formula; system; functional; remark; quadrupole coupling C_Q of ⁶⁷Zn [MHz]; field-gradient asymmetry η
amorphous InGaZnO4 (cooled at 270 K/ps); "Zn atom (bonded to 3 O and 1 H; to 4 O without the defect; 1.86 Å from the defect) at an O vacancy holding one H (charge +1; as H on metal; the missing O was bonded to 1 Ga and 3 Zn; nearest metals Ga at 1.8 Å, Zn at 2.1 Å, Zn at 2.3 Å, Zn at 2.8 Å and Zn at 2.9 Å)"; r²SCAN; "such values missed their lab check; a learned potential made the glass"; 34.8; 0.63